Q: What does transition-state theory on HSE06-D3(BJ)//r2SCAN+rVV10 give for MoCl5 adsorbed on a full inhibitor layer of phenylphosphonic acid (bound by PhPO3H2 + OH* → PC6H6O3* + H2O; 3.4 per nm²) on amorphous SiO2 with 4.1 OH per nm² (1.45 nm² cell, gas at 10 Pa) (remark: not checked against measurements; one patch of a glass that a learned potential made; the slab has a lower form; with estimated vibrations)?
A: The log10 θ_mol,eq (fractional, non-reactive) at 400 °C is -7.9.